First-principles data

formula & case & theory & remark & bond length O-C [Å] & bond length O-Si [Å] & hydrogen-bond length from H to its acceptor (accepted from O) [Å] & height above the adsorbate-free surface's top heavy atom [Å] \\
\hline
SiO₂ (amorphous, 4.1 surface OH per nm²) & O atom (in a molecule with no bond to the surface; bonded to C and Si; accepting an H bond from O) of intact adsorbed (3-aminopropyl)triethoxysilane, 0.69 nm⁻² coverage & r2SCAN+rVV10 & one small patch, and a learned potential made the glass; the surface is metastable, as it has a lower form & 1.44 & 1.67 & 1.64 & 1.4 \\